DFT-LDA run on CuHf3N4 (Pm-3m) finished: density of states within about 0.2 eV of the Fermi energy = 0.283 states/eV per atom